Within r2SCAN, the Cs₂WO₄(001) surface (C2/m) is found to have an ionization potential (IP) of 6.30 eV. Sr16NiGa4Si27 (P-6m2) was studied in r²SCAN+rVV10, where its E_f equals -0.47 eV/atom.